polar orthorhombic (Pca21) HfO2, coherent (nucleation-free) switching through Pbcm, oxygen shifting across the cation planes, (101) film, -1% biaxial strain | LDA (remark: the same calculation in r2SCAN+rVV10 missed its lab check; real films switch at far lower fields) | intrinsic coercive field from the path's steepest slope (forward): 17.5 MV/cm | intrinsic coercive field from the path's steepest slope (backward): 17.5 MV/cm
wurtzite AlN with B on 16.7% of the cation sites, with the dopants filling adjacent basal planes in turn, stress-free, Al40B8N48 cell, uniform polarization reversal through the layered hexagonal structure | LDA (remark: the same calculation in r2SCAN+rVV10 missed its lab check; real films switch at far lower fields) | intrinsic coercive field from the path's steepest slope (forward): 35.4 MV/cm | intrinsic coercive field from the path's steepest slope (backward): 35.5 MV/cm